* NiAl (Pm-3m), Ru-O pair (Ru on Ni's site and O off-centre on a vacant Ni site), CsCl type structure, 108-site supercell, 4.91 Å apart, on lattice sites 4.05 Å apart, sharing no host neighbours, O beside 4 Al and 1 Ni: DFT (r2SCAN) d_min(O-Al) 1.98 Å, off-center displacement of O 1.16 Å